Calculations on Pd2TiHf3 (P4mm, tetragonal) with DFT-r2SCAN yield a DOS within ~0.4 eV of EF of 0.664 states/eV per atom.

With DFT-HSE06, we obtain for WCuSr2O6 (I4/m, tetragonal) a calculated electronic band gap of 2.9 eV.

With TASK, we obtain for the (110) facet of full-Heusler AuBa2Sb (14.3 Å thick film) a calculated electronic band gap of 1.4 eV.

Calculations on As substituting for N (next to 1 Ge, 1 Hf and 2 Si) in HfGe3Si2N8 (C2/m) (1 in 16) with DFT-PBEsol yield a substitution energy of 3.5 eV.